First-principles data

## MgTiSb₂O₆ [R3m]
r²SCAN results
heat of formation: -2.24 eV atom⁻¹